Simulation summary

Task: estimate the LDA result for TaVS₅ in Pmm2, orthorhombic (at 6 GPa).
Answer: lattice constant a 4.491 Å, lattice constant b 7.981 Å, lattice constant c 7.355 Å, density 4.941 g/cm³, mean distance to the nearest neighbour 2.245 Å and shortest distance from V to its first shell of neighbours 2.113 Å

Task: estimate the PBE result for RuCoNi₂Si₈ in Cmmm, orthorhombic (+1.5% (001) biaxial strain).
Answer: lattice constant a 7.888 Å, lattice constant b 11.13 Å, lattice constant c 3.783 Å, density 5.019 g/cm³, mean distance to the nearest neighbour 2.356 Å and shortest distance from Si to its first shell of neighbours 2.346 Å